Calculated properties

crystal  functional  remark  result
Ge/In0.0625Al0.125Ga0.8125P0.875Sb0.125 interface on a (110) Ge substrate  HSE06 with spin–orbit coupling  -  VBO (first layer − the second layer) 0.736 eV; calculated band gap of the first layer 0.716 eV; calculated band gap of the second layer 1.750 eV
β-(In0.125Ga0.875)2O3/β-Al0.75In0.25GaO3 interface on a (001) β-Al0.75In0.25GaO3 substrate  a dielectric-dependent hybrid with spin–orbit coupling  this method failed a lab check: barrier for holes  VBO (first layer − the second layer) 0.036 eV
Sr0.5Pb0.5Ti0.75Ge0.25O3/YGa0.5In0.5O3 interface on a (001) KTaO3 substrate  a dielectric-dependent hybrid with spin–orbit coupling  -  VBO (first layer − the second layer) 0.946 eV; calculated band gap of the first layer 2.783 eV; calculated band gap of the second layer 5.299 eV
Ba0.5Pb0.5Zr0.25Ti0.75O3/Sr0.5Ca0.5Sn0.75Ge0.25O3 interface on a (001) SrTiO3 substrate  a dielectric-dependent hybrid with spin–orbit coupling  -  VBO (first layer − the second layer) 1.375 eV; calculated band gap of the first layer 2.550 eV; calculated band gap of the second layer 4.512 eV
Ba0.5Ca0.5TiO3/SrHf0.25Ge0.75O3 interface on a (001) Ba0.5Ca0.5TiO3 substrate  a dielectric-dependent hybrid with spin–orbit coupling  -  VBO (first layer − the second layer) 0.257 eV; calculated band gap of the first layer 3.390 eV; calculated band gap of the second layer 4.563 eV
SrZrO3/LaSc0.75In0.25O3 interface on a (001) SrZrO3 substrate  a dielectric-dependent hybrid with spin–orbit coupling  -  VBO (first layer − the second layer) -0.569 eV; calculated band gap of the first layer 5.925 eV; calculated band gap of the second layer 6.322 eV
MgZnO (Mg fraction 0.3125)/ZnO interface on a (10−10) ZnO substrate  HSE06 with spin–orbit coupling  this method failed a lab check: barrier for holes  VBO (first layer − the second layer) -0.252 eV
Ba0.5Pb0.5SnO3/LaLuO3 interface on a (001) Ba0.5Pb0.5SnO3 substrate  a dielectric-dependent hybrid with spin–orbit coupling  -  VBO (first layer − the second layer) -0.436 eV; calculated band gap of the first layer 3.025 eV; calculated band gap of the second layer 6.594 eV
AgSbO3/Ca0.5Pb0.5Sn0.5Ti0.5O3 on BiAl0.75Sc0.25O3(001)  a dielectric-dependent hybrid with spin–orbit coupling  -  VBO (first layer − the second layer) -0.616 eV; calculated band gap of the first layer 1.137 eV; calculated band gap of the second layer 3.402 eV
AgTaO3/SrTiO3 interface on a (001) SrTiO3 substrate  a dielectric-dependent hybrid with spin–orbit coupling  -  VBO (first layer − the second layer) 0.315 eV; calculated band gap of the first layer 3.285 eV; calculated band gap of the second layer 3.447 eV
GaAs0.4375Sb0.5625/Zn0.375Cd0.625Se on InP(110)  HSE06 with spin–orbit coupling  -  VBO (first layer − the second layer) 1.318 eV; calculated band gap of the first layer 0.695 eV; calculated band gap of the second layer 1.631 eV
LaAl0.25Lu0.75O3/LaGa0.5Sc0.5O3 on LaGa0.5Sc0.5O3(001)  a dielectric-dependent hybrid with spin–orbit coupling  -  VBO (first layer − the second layer) 0.575 eV; calculated band gap of the first layer 6.337 eV; calculated band gap of the second layer 6.556 eV
SrZr0.25Sn0.75O3/Ba0.5Sr0.5ZrO3 interface on a (001) SrZr0.25Sn0.75O3 substrate  a dielectric-dependent hybrid with spin–orbit coupling  -  VBO (first layer − the second layer) -0.168 eV; calculated band gap of the first layer 5.327 eV; calculated band gap of the second layer 5.579 eV
Ba0.5Sr0.5ZrO3/SrSnO3 interface on a (001) Ba0.5Sr0.5ZrO3 substrate  a dielectric-dependent hybrid with spin–orbit coupling  -  VBO (first layer − the second layer) 0.134 eV; calculated band gap of the first layer 5.496 eV; calculated band gap of the second layer 3.814 eV
In0.0625Al0.75Ga0.1875N/AlN interface on a (0001) AlN substrate  HSE06 with spin–orbit coupling  this method failed a lab check: barrier for holes  VBO (first layer − the second layer) 0.436 eV
Mg0.1875Zn0.8125O/Mg0.0625Zn0.9375O on GaN(10−10)  HSE06 with spin–orbit coupling  this method failed a lab check: barrier for holes  VBO (first layer − the second layer) -0.092 eV
AlGaN (Al fraction 0.125)/InAlN (In fraction 0.0625) interface on a (0001) GaN substrate  HSE06 with spin–orbit coupling  this method failed a lab check: barrier for holes  VBO (first layer − the second layer) 0.426 eV
BaHf0.75Sn0.25O3/PbSnO3 interface on a (001) PbSnO3 substrate  a dielectric-dependent hybrid with spin–orbit coupling  -  VBO (first layer − the second layer) -0.918 eV; calculated band gap of the first layer 6.297 eV; calculated band gap of the second layer 3.003 eV
CdSSe (Se fraction 0.5625)/AlSb interface on a (110) GaSb substrate  HSE06 with spin–orbit coupling  -  VBO (first layer − the second layer) -1.393 eV; calculated band gap of the first layer 1.520 eV; calculated band gap of the second layer 1.433 eV
In0.1875Al0.0625Ga0.75N/GaN interface on a (10−10) GaN substrate  HSE06 with spin–orbit coupling  this method failed a lab check: barrier for holes  VBO (first layer − the second layer) 0.126 eV
BaZrO3/SrZrO3 interface on a (001) SrZrO3 substrate  a dielectric-dependent hybrid with spin–orbit coupling  -  VBO (first layer − the second layer) 0.119 eV; calculated band gap of the first layer 5.283 eV; calculated band gap of the second layer 5.925 eV
La0.5Bi0.5Al0.75Sc0.25O3/KTa0.5Nb0.5O3 interface on a (001) SrTiO3 substrate  a dielectric-dependent hybrid with spin–orbit coupling  -  VBO (first layer − the second layer) 0.556 eV; calculated band gap of the first layer 4.232 eV; calculated band gap of the second layer 3.378 eV
PbHf0.25Ti0.75O3/BaTiO3 interface on a (001) BaTiO3 substrate  a dielectric-dependent hybrid with spin–orbit coupling  -  VBO (first layer − the second layer) 0.715 eV; calculated band gap of the first layer 2.496 eV; calculated band gap of the second layer 3.187 eV
YGa0.25Lu0.75O3/KTa0.5Nb0.5O3 interface on a (001) SrTiO3 substrate  a dielectric-dependent hybrid with spin–orbit coupling  -  VBO (first layer − the second layer) 0.439 eV; calculated band gap of the first layer 5.991 eV; calculated band gap of the second layer 3.378 eV
PbTiO3/CaZrO3 interface on a (001) PbTiO3 substrate  a dielectric-dependent hybrid with spin–orbit coupling  -  VBO (first layer − the second layer) 1.441 eV; calculated band gap of the first layer 2.467 eV; calculated band gap of the second layer 6.221 eV
β-Al0.5In0.25Ga1.25O3/β-Al0.75Ga1.25O3 on β-Ga2O3(−201)  a dielectric-dependent hybrid with spin–orbit coupling  this method failed a lab check: barrier for holes  VBO (first layer − the second layer) 0.268 eV
β-Al1.25In0.25Ga0.5O3/β-Al0.5Ga1.5O3 on β-Al0.5Ga1.5O3(001)  a dielectric-dependent hybrid with spin–orbit coupling  this method failed a lab check: barrier for holes  VBO (first layer − the second layer) -0.177 eV
PbGeO3/LaAl0.5Sc0.5O3 on PbGeO3(001)  a dielectric-dependent hybrid with spin–orbit coupling  -  VBO (first layer − the second layer) 0.781 eV; calculated band gap of the first layer 0.824 eV; calculated band gap of the second layer 5.663 eV
GaAs0.5625P0.3125Sb0.125/Zn0.1875Cd0.3125Mg0.5S interface on a (110) Ge substrate  HSE06 with spin–orbit coupling  -  VBO (first layer − the second layer) 2.125 eV; calculated band gap of the first layer 1.349 eV; calculated band gap of the second layer 3.364 eV
BaSnO3/Sr0.5Pb0.5Zr0.5Ti0.5O3 on BaSnO3(001)  a dielectric-dependent hybrid with spin–orbit coupling  -  VBO (first layer − the second layer) -1.348 eV; calculated band gap of the first layer 3.031 eV; calculated band gap of the second layer 3.319 eV
β-AlGaO3/β-AlIn0.25Ga0.75O3 interface on a (001) β-AlGaO3 substrate  a dielectric-dependent hybrid with spin–orbit coupling  this method failed a lab check: barrier for holes  VBO (first layer − the second layer) -0.016 eV
β-Al0.25In0.25Ga1.5O3/β-Ga2O3 interface on a (−201) β-Al0.25In0.25Ga1.5O3 substrate  a dielectric-dependent hybrid with spin–orbit coupling  this method failed a lab check: barrier for holes  VBO (first layer − the second layer) 0.076 eV